Calculated properties

## Ba₂ZrPbO₆ in #87
PBEsol results
remark: doubtful: the cell is unstable against strain in DFT
elastic stiffness constant C11: 226.9 GPa
elastic stiffness constant C12: 85.99 GPa
elastic stiffness constant C13: 91.70 GPa
elastic stiffness constant C33: 262.2 GPa
elastic stiffness constant C44: -15.49 GPa